DFT results

At the HISS level, CdSn3Te4(110) in P4/mmm (12.4 Å slab) shows an ionization potential of 4.5 eV.